Calculated properties

Calculations on MgAl₂Te₄ (magnesium aluminum telluride) (I4̄) with r²SCAN+rVV10 yield an average volume per atom of 32 Å3/atom.
Calculations on Cu₂HgSiTe₃Se (Cm) with r²SCAN+rVV10 yield a largest principal value of the r2SCAN BTE lattice thermal conductivity tensor at 300 K of 1.84 W m⁻¹ K⁻¹.
With r²SCAN, we obtain for La2Zn5Si3 (P4mm) (spin-orbit: if heavy) a r2SCAN resistivity of a square wire of width 8 nm at 300 K, including any spin-orbit correction of 62.3 μΩ cm.
Calculations on intermetallic WOsAl (I4mm) with r²SCAN yield a theoretical density of 15.40 g/cc, a cohesion energy of 6.81 eV/atom and a density of states at the Fermi energy of 0.434 per eV per atom.
Calculations on CaLu₃AlSiO₉ (P2₁/c) with r²SCAN yield a bulk modulus K of 138 GPa.
With derived from AMSET without the carriers' screening of phonons (r²SCAN's bands fitted to HSE06's, with spin-orbit coupling), and from the phonons' Boltzmann equation (r²SCAN), we obtain for LiMoO₂ (lithium molybdenum oxide) (P1̄) (temperature: 300) a peak n-type ZT at 900 K with the lattice thermal conductivity scaled from 300 K of 0.39.
With r²SCAN, we obtain for NbVO5 (P4/nmm) an average volume per atom of 13 Å3/atom.
Calculations on ZnMnS₂ (zinc manganese sulfide) (P4̄m2) (temperature: 300) with Boltzmann equation in r²SCAN+rVV10 yield a mean relative spectral width of the phonon modes at 300 K from Boltzmann transport theory at the r²SCAN level of 1.61 % and a wave-like tunneling fraction of the lattice thermal conductivity at 300 K from the Boltzmann transport equation with r2SCAN of 0.55 %.
Calculations on Pb₂Se₅ (lead selenide) (C2) with r²SCAN+rVV10 yield a magnetic moment per atom of 0.0 Bohr magnetons per atom.
Calculations on ordered W₀.₇₅Mo₀.₂₅AlB (Imm2) with Meep, on r²SCAN yield a polarization extinction ratio (PER) of the wire grid at 365 nm of 53.5 dB and a WGP transmission T (λ = 365 nm) of 58 %.
With optB86b-vdW, we obtain for intermetallic CaPb₂ (P3̄m1) a magnetic moment per atom of 0.0 Bohr magnetons per atom.
With r²SCAN, we obtain for Cu₂₄MgAl₇S₃₂ (copper magnesium aluminum sulfide) (Cm) a ΔEf of -0.6 eV/atom.
With r²SCAN, we obtain for the (31-1) surface of U2Re2C3 (C2/m) a surface energy per unit area of 1.6 J m⁻².
With r²SCAN+U, we obtain for Hf₃V₄O₁₆ (hafnium vanadium oxide) (P4̄m2) (spin-unpolarized) a calculated bandgap energy of 2.2 eV.
Calculations on SrMgBeAl₂N₄ (P2/m) with HSE yield a magnetic moment per atom of 0.0 Bohr magnetons per atom.
Calculations on the (0001) facet of LiYS₂ (lithium yttrium sulfide) (R3̄m) with r²SCAN yield a surface energy per unit area of 0.4 J m⁻².
Calculations on the (103) facet of BaPt₂S₃ (barium platinum sulfide) (P4₁2₁2) with r²SCAN yield a work function Φ of 4.6 eV.
With HSE, we obtain for Si₁₁As₄ (F4̄3m) a calculated bandgap energy of 1.1 eV.
Calculations on intermetallic Ta₂WRe (Fm3̄m) with r²SCAN yield a theoretical density of 18.49 g/cc, an energy relative to competing phases of 17 meV/atom, a cohesion energy of 8.11 eV/atom and a density of states at the Fermi energy of 0.42 per eV per atom.
With r²SCAN, we obtain for ordered CaIn₁.₂Al₁.₈ (R3̄m) a magnetic moment per atom of 0.0 Bohr magnetons per atom.
Calculations on Bi4Ti3O12 (I-43d) (carriers: electrons) with HSE yield an effective mass m* of electrons along the axis of smallest mass from the HSE06 hybrid functional of 4.21 m_0, an effective mass m* of electrons along the axis of largest mass from the HSE06 hybrid functional of 4.21 m_0, an assured electron density-of-states effective mass (HSE06) of 3.72 m_0, an n-type Fermi surface complexity factor Nv*K* from HSE06 of 1.1, an assured n-type complexity factor calculated with the HSE06 hybrid functional of 1.1 and a minimum vertical separation between the two lowest conduction bands near the CBM (HSE06) of 0.03 eV.
With Boltzmann equation in r²SCAN+rVV10, we obtain for Rb₃TlRe₄Te₁₀ (rubidium thallium rhenium telluride) (R3) (temperature: 300) a r2SCAN BTE lattice thermal conductivity at 300 K, averaged over x, y and z of 0.19 W m⁻¹ K⁻¹, a lattice thermal conductivity along the least conductive direction at 300 K (BTE, r2SCAN) of 0.19 W m⁻¹ K⁻¹, an anisotropy factor κ_lat(max)/κ_lat(min) at T = 300 K from the BTE with the r2SCAN meta-GGA of 1.01, a mean relative phonon linewidth at 300 K (dispersion-corrected r2SCAN) of 5.5 % and a relative coherence contribution to the lattice thermal conductivity at 300 K (dispersion-corrected r2SCAN) of 63 %.
Calculations on the (10-12) surface of Ti5Sb3 (P63/mcm) with r²SCAN yield a work function Φ of 4.1 eV.
As measured, BaCO3 (aragonite type, Pnma) has a refractive index of 1.62 (average over the principal directions). As measured, BaCO3 (witherite, Pnma) has a size of the birefringence of 0.148 (single crystal, at 589 nm). With HSE06, of the electrons alone, at long wavelengths, we obtain for monoclinic BaCO₃ (P2₁/m) a double refraction of 0.158 and a refraction index of 1.601.